With r2SCAN, we obtain for Hf<sub>6</sub>NiGa<sub>2</sub> (#189) a ρ of 12.21 g/cc, an energy relative to competing phases of -3 meV atom⁻¹, a cohesive energy per atom of 5.81 eV atom⁻¹ and a density of states at the Fermi level of 0.86 per eV per atom.
With r2SCAN, we obtain for orthorhombic GdCoO<sub>3</sub> a largest atomic magnetic moment of 6.85 Bohr magnetons, a saturation magnetic polarisation J<sub>s</sub> of 1.55 T and a magnetic energy difference ΔE = E<sub>other</sub> − E<sub>FM</sub> (lowest-energy other order) of 1 meV per magnetic atom.
With r2SCAN, we obtain for Rb<sub>2</sub>TiF<sub>6</sub> (#164) a ρ of 3.84 g/cc and a cohesive energy per atom of 4.81 eV atom⁻¹. Measurements on it find a density of 3.6 g/cm³.
With r²SCAN+U, we obtain for Li<sub>5</sub>Ti<sub>3</sub>O<sub>8</sub> (#10) a V/N of 8.9 Å^3/atom.
With r²SCAN+rVV10, we obtain for Ba2CrRuO6 (Fm-3m) a ΔH<sub>f</sub> of -2.46 eV atom⁻¹.
Calculations on MnFe<sub>2</sub>S<sub>4</sub> (#160) with r2SCAN yield a ρ of 3.89 g/cc, a cohesive energy per atom of 4.15 eV atom⁻¹ and a density of states at the Fermi level of 0.54 per eV per atom.
Calculations on SiPH<sub>6</sub>I (#8) with r²SCAN+D4 yield a ρ of 2.11 g/cc.
Calculations on Na<sub>2</sub>Pd<sub>2</sub>In (#15) (NM calculation) with r2SCAN yield a ρ of 5.60 g/cc, a cohesive energy per atom of 2.82 eV atom⁻¹ and a density of states at the Fermi level of 0.34 per eV per atom.
Calculations on KCoO2 (P21/c) with r²SCAN+U yield a ΔH<sub>f</sub> of -1.39 eV atom⁻¹.
Calculations on ordered Mg<sub>0.5</sub>Zn<sub>0.5</sub>S (#122) with G0W0 with the Wannier-Mott model (from r²SCAN) (remark: with the Wannier-Mott model standing in for that equation) yield a theoretical E<sub>g</sub>^opt (G0W0+BSE) of 4.44 eV.
With PBE0, we obtain for B<sub>2</sub>SO<sub>6</sub> (#96) a theoretical energy gap of 9.32 eV.
With r²SCAN+U, we obtain for FeCrO<sub>4</sub> (#109) (remark: the magnetic order is undecided) a largest atomic magnetic moment of 3.63 Bohr magnetons, a saturation magnetic polarisation J<sub>s</sub> of 1.21 T, a magnitude of the spin polarization at the Fermi level of 100 % and a magnetic energy difference ΔE = E<sub>other</sub> − E<sub>FM</sub> (lowest-energy other order) of 2.1 meV per magnetic atom.